[SOGGA] Pd2SrP2 in I4/mmm: D(E) averaged from about 0.2 eV below to about 0.2 eV above E_F = 0.362 states/eV per atom
[GGA-PBEsol] Al2Ni2Ba in C2/m, cell parameters taken from BaNi2Ga2: D(E) averaged from about 0.2 eV below to about 0.2 eV above E_F = 0.699 states/eV per atom, direction-averaged Drude plasma frequency = 4.047 eV, orientationally averaged ρλ figure of merit = 13.66 10⁻¹⁶ Ω m²
[DFT-LDA] Pd3Si2 in P-3m1: D(E) averaged from about 0.2 eV below to about 0.2 eV above E_F = 0.483 states/eV per atom
[HISS] Bi4PbSnZnBe in I-4: D(E) averaged from about 0.2 eV below to about 0.2 eV above E_F = 0.051 states/eV per atom